Computed values

- Sr3NbTi2O9 (P-3m1), neutral O vacancy (next to 2 Ti), 30-atom cell, from the pure elements: MACE-MPA-0 (machine-learned potential) defect formation energy 5.9 eV